According to PET-OMAD-S (machine-learned potential), a MgPb(100) slab (C2/m) (21.9 Å film) has a surface energy of 0.43 J/m².
At the LDA level, a Sn4Ge3(001) slab (C2/m) (18.5 Å film) (remark: doubtful: it includes the strain energy of another functional's geometry) shows a surface energy of 0.50 J/m².
According to PBEsol, a HfVO4(001) slab (P21/c) (5.1 Å film) has a surface energy of 1.09 J/m².
According to PBEsol, a Pt2Al9(001) slab (P21/c) (8.8 Å film) has a surface energy of 1.43 J/m².